{"formula": "cubic CuAgSb", "sg": "No. 216", "xc": "DFT (LDA)", "density of states within about 0.2 eV of the Fermi level [states/eV per atom]": 0.340, "mean Fermi velocity [10⁵ m/s]": 9.703}
{"formula": "L12 FeNi3", "case": "-2% uniaxial strain along [110]", "xc": "DFT-PBEsol", "density of states within about 0.2 eV of the Fermi level [states/eV per atom]": 0.741, "mean Fermi velocity [10⁵ m/s]": 2.967, "spin polarisation near the Fermi level [%]": -57.66, "largest spin moment on one atom [μB]": 2.854, "energy relative to the unstrained cell [meV/atom]": 4.222, "uniaxial stress, positive in tension [GPa]": -6.776, "experiment": "unstrained FeNi3 (Cu3Au type (L1_2), Pm-3m): ordered moment = 2.97 μB (for Fe, 298 K, neutron diffraction and magnetization)"}
{"formula": "hexagonal ZrTiCGe", "sg": "No. 187", "xc": "r2SCAN+SOC", "density of states within about 0.2 eV of the Fermi level [states/eV per atom]": 0.373}
{"formula": "LaAg2Al2", "sg": "I4/mmm", "xc": "DFT-r2SCAN", "density of states within about 0.2 eV of the Fermi level [states/eV per atom]": 0.558, "Drude plasma energy (mean over directions) [eV]": 5.332, "Drude plasma energy (in the basal plane) [eV]": 4.968, "Drude plasma energy (along c) [eV]": 5.996, "resistivity times mean free path, ρλ (mean over directions) [10⁻¹⁶ Ω m²]": 12.30, "resistivity times mean free path, ρλ (in the basal plane) [10⁻¹⁶ Ω m²]": 14.13}
{"formula": "tetragonal CoLi2Ba2O2Se2", "sg": "No. 139", "xc": "DFT-PBEsol", "density of states within about 0.2 eV of the Fermi level [states/eV per atom]": 0.288, "spin polarisation near the Fermi level [%]": -77.62, "shear modulus (Hill average) [GPa]": 38.07, "Young's modulus (Hill average) [GPa]": 95.07, "elastic constant C11 [GPa]": 111.2, "elastic constant C12 [GPa]": 44.38}
{"formula": "orthorhombic InAu3", "sg": "No. 59", "case": "-3% uniaxial strain along [001]", "xc": "WC+SOC", "density of states within about 0.2 eV of the Fermi level [states/eV per atom]": 0.339}
{"formula": "orthorhombic PtNb", "sg": "No. 38", "xc": "DFT-PBEsol", "density of states within about 0.2 eV of the Fermi level [states/eV per atom]": 1.098}
{"formula": "hexagonal Al3RhLa3Ge2", "sg": "No. 189", "xc": "DFT-PBEsol", "density of states within about 0.2 eV of the Fermi level [states/eV per atom]": 0.379, "shear modulus (Hill average) [GPa]": 49.67, "Young's modulus (Hill average) [GPa]": 124.2, "elastic constant C11 [GPa]": 121.4, "elastic constant C12 [GPa]": 49.67, "elastic constant C13 [GPa]": 63.66}
{"formula": "TiCoSi", "sg": "P-62m", "xc": "AM05", "remark": "doubtful: the average over energy may be far from the value at the Fermi level itself, and can even change the other way", "density of states within about 0.2 eV of the Fermi level [states/eV per atom]": 0.725}
{"formula": "rhombohedral Ir3Sc4", "sg": "No. 166", "xc": "r2SCAN+SOC", "density of states within about 0.2 eV of the Fermi level [states/eV per atom]": 0.543}
{"formula": "hexagonal Al3Cu2Ba", "sg": "No. 191", "xc": "DFT-PBEsol", "density of states within about 0.2 eV of the Fermi level [states/eV per atom]": 0.383, "shear modulus (Hill average) [GPa]": 44.22, "Young's modulus (Hill average) [GPa]": 111.2, "elastic constant C11 [GPa]": 119.7, "elastic constant C12 [GPa]": 48.88, "elastic constant C13 [GPa]": 52.03}
{"formula": "orthorhombic V3Ta2", "sg": "No. 69", "xc": "DFT-r2SCAN", "density of states within about 0.2 eV of the Fermi level [states/eV per atom]": 1.314}